Simulation summary

## SnSrH₆ in R-3
DFT-LDA results
calculated band-gap energy: 0.65 eV

## NiPtFeMo(100) surface in I-4m2, slab thickness = 7.2 Å
GGA-PBEsol results
calculated band-gap energy: 0.00 eV

## HgPb₄Se₅ in C2/m
HSE results
calculated band-gap energy: 0.63 eV

## NbSrO₃(11-20) surface in R-3c, slab thickness = 5.7 Å
DFT-LDA results
calculated band-gap energy: 0.00 eV

## Sr₂Ba₅ in R-3m
HSE results
calculated band-gap energy: 0.00 eV

## HgAuS(001) surface in C2/m, slab thickness = 19.4 Å
DFT-LDA results
calculated band-gap energy: 0.00 eV

## Sn₂Se₃Te in Pm, sheet, number of layers: 1
HSE06+D3 results
calculated band-gap energy: 0.62 eV

## La2Si2O7 in C2/m
r²SCAN results
calculated band-gap energy: 5.11 eV

## YCuOSe in P4/nmm, (100) surface, 3.8 Å film
HSE results
calculated band-gap energy: 1.99 eV
observed: bulk YCuOSe (P4/nmm): optical gap 2.58 eV (polycrystal, bulk)

## AlP(001) surface in P4₂/mnm, slab thickness = 7.8 Å
HISS results
calculated band-gap energy: 3.11 eV
observed: bulk AlP (cubic, F-43m): band gap 2.42 eV

## Ni₃P, (001) film, ~10 Å thick
HISS results
calculated band-gap energy: 0.00 eV

## SiSTe in P2₁/c
HSE06+D3 results
calculated band-gap energy: 2.81 eV

## Ca2Pd6Sb in C2/m, (001) surface, 12.1 Å film
HSE results
calculated band-gap energy: 0.00 eV

## Al₅PAsSb₃(010) surface in Imm2, slab thickness = 8.4 Å
r²SCAN results
calculated band-gap energy: 0.93 eV

## CdZr(110) surface in P4/nmm, slab thickness = 4.3 Å
HISS results
calculated band-gap energy: 0.00 eV

## ZrAuInTe₃(010) surface in Cmcm, slab thickness = 22.4 Å
SG4 results
calculated band-gap energy: 0.00 eV

## GaInS₂ in I4/mcm
evGW@r²SCAN results
remark: doubtful
calculated band-gap energy: 0.83 eV

## MoVC2 in P-3m1, (10-10) surface, 12.4 Å film
DFT-LDA results
calculated band-gap energy: 0.00 eV

## CuTiZr₂, (110) film, around 11 angstroms thick, outermost copper swapped out for gold
HSE results
calculated band-gap energy: 0.00 eV

## AlCo₂Ir(110) surface in P4/mmm, slab thickness = 5.5 Å
HSE results
calculated band-gap energy: 0.00 eV

## Ti₂CF₂ in P-3m1, sheet, number of layers: 1
DFT-LDA results
calculated band-gap energy: 0.00 eV

## Ni₃Si(100) surface in I4/mmm, slab thickness = 3.5 Å
HSE03 results
calculated band-gap energy: 0.00 eV
observed: bulk Ni3Si (Pm-3m): band gap 0 eV (metallic, no gap)

## V₅Se₄(101) surface in I4/m, slab thickness = 9.2 Å
r²SCAN results
calculated band-gap energy: 0.00 eV

## Zn₂CaSrSi₂ in P-3m1
HISS results
calculated band-gap energy: 0.00 eV